Relaxed structures from a DFT study of the reaction Zn(C2H5)2(g) → ZnC2H5* + C2H5* (dissociative adsorption; ZnC2H5 goes to the N atom and C2H5 to the Al atom) at two bonded surface atoms (bare Al and bare N) on clean AlN(10-10)

They can include metastable forms, forms that only their symmetry keeps from distorting, and reference structures, such as a clean host or a free molecule. Many lattices were held, and may come from another functional. Learned potentials proposed many of the starting structures, and made any amorphous part.

A slab (48 Al, 4 C, 26 H, 48 N and 1 Zn atoms), relaxed in r2SCAN+rVV10 with the first 48 atoms held:
127
Lattice="12.4152 0 0 0 9.9456 0 0 0 27.5" pbc="T T F"
H 0 4.48 6
H 3.104 4.48 6
H 6.208 4.48 6
H 9.311 4.48 6
H 0 9.453 6
H 3.104 9.453 6
H 6.208 9.453 6
H 9.311 9.453 6
H 0 2.213 6.542
H 3.104 2.213 6.542
H 6.208 2.213 6.542
H 9.311 2.213 6.542
H 0 7.186 6.542
H 3.104 7.186 6.542
H 6.208 7.186 6.542
H 9.311 7.186 6.542
Al 0 0 7.501
Al 3.104 0 7.501
Al 6.208 0 7.501
Al 9.311 0 7.501
N 0 1.898 7.501
N 3.104 1.898 7.501
N 6.208 1.898 7.501
N 9.311 1.898 7.501
Al 0 4.973 7.501
Al 3.104 4.973 7.501
Al 6.208 4.973 7.501
Al 9.311 4.973 7.501
N 0 6.871 7.501
N 3.104 6.871 7.501
N 6.208 6.871 7.501
N 9.311 6.871 7.501
Al 1.552 2.486 8.397
Al 4.656 2.486 8.397
Al 7.76 2.486 8.397
Al 10.863 2.486 8.397
N 1.552 4.385 8.397
N 4.656 4.385 8.397
N 7.76 4.385 8.397
N 10.863 4.385 8.397
Al 1.552 7.459 8.397
Al 4.656 7.459 8.397
Al 7.76 7.459 8.397
Al 10.863 7.459 8.397
N 1.552 9.357 8.397
N 4.656 9.357 8.397
N 7.76 9.357 8.397
N 10.863 9.357 8.397
N 1.558 1.883 10.183
N 4.656 1.875 10.169
N 7.755 1.882 10.178
N 10.86 1.881 10.184
Al 1.55 4.935 10.193
Al 4.655 4.941 10.183
Al 7.762 4.935 10.192
Al 10.863 4.937 10.201
N 1.551 6.845 10.178
N 4.654 6.849 10.176
N 7.761 6.845 10.176
N 10.864 6.848 10.179
Al 1.551 9.92 10.194
Al 4.656 9.919 10.191
Al 7.761 9.921 10.192
Al 10.862 9.916 10.197
Al 0.002 2.483 11.048
Al 0 7.457 11.045
Al 3.102 7.465 11.035
Al 6.21 7.463 11.032
Al 9.312 7.458 11.044
Al 3.125 2.471 11.072
Al 6.192 2.472 11.068
Al 9.301 2.481 11.057
N 0.004 4.369 11.097
N 3.111 4.363 11.078
N 6.199 4.364 11.073
N 9.309 4.367 11.094
N 0 9.342 11.087
N 3.102 9.345 11.08
N 6.21 9.341 11.074
N 9.311 9.344 11.087
N -0.001 1.858 12.884
N 3.121 1.874 12.887
N 6.197 1.874 12.862
N 9.298 1.86 12.898
Al 3.083 4.916 12.896
Al 6.232 4.915 12.892
N 0.005 6.824 12.882
N 3.104 6.815 12.869
N 6.205 6.813 12.863
N 9.311 6.823 12.877
Al 3.103 9.924 12.948
Al 6.211 9.925 12.935
Al 0.003 4.925 12.97
Al 9.305 4.922 12.965
Al 0 9.902 12.958
Al 9.308 9.903 12.96
Al 1.565 2.586 13.518
Al 10.859 2.596 13.524
Al 1.557 7.573 13.514
Al 4.658 7.586 13.478
Al 7.755 7.566 13.508
Al 10.863 7.568 13.517
Al 7.731 2.581 13.565
N 1.568 4.344 13.74
N 4.656 4.345 13.711
N 10.862 4.347 13.736
N 7.744 4.351 13.734
N 1.556 9.321 13.719
N 4.659 9.322 13.688
N 7.752 9.313 13.715
N 10.862 9.318 13.726
Al 4.668 2.443 13.831
H 6.917 1.156 15.538
Zn 4.649 4.861 15.498
C 4.902 1.983 15.762
H 4.46 0.995 15.936
H 6.899 2.9 15.98
C 6.396 1.93 16.13
H 4.386 2.646 16.48
H 4.806 6.738 17.145
H 6.589 1.658 17.175
C 4.636 5.659 17.242
H 3.617 5.553 17.637
H 6.681 5.162 17.837
C 5.658 5.045 18.204
H 5.488 3.974 18.346
H 5.609 5.517 19.191
